With r2SCAN+U+rVV10, we obtain for KLiMoCl6 (Cc) an average Bader volume per K atom of 21.6 Å3, an average Bader volume per Li atom of 3.5 Å3, an average Bader volume per Mo atom of 12.4 Å3 and an average Bader volume per Cl atom of 32.5 Å3.
With DFT (r2SCAN), we obtain for cubic InHf3 (No. 221) an average Bader volume per Hf atom of 19.9 Å3 and an average Bader volume per In atom of 26.1 Å3.
Calculations on CrNi5Ir2 (Pbam) with DFT (r2SCAN) yield an average Bader volume per Cr atom of 9.6 Å3, an average Bader volume per Ni atom of 10.7 Å3 and an average Bader volume per Ir atom of 16.2 Å3.
Calculations on trigonal NbFe2Sr3O9 (No. 164) with r2SCAN+U yield an average Bader volume per Sr atom of 15.7 Å3, an average Bader volume per Fe atom of 7.0 Å3, an average Bader volume per Nb atom of 8.6 Å3 and an average Bader volume per O atom of 12.6 Å3.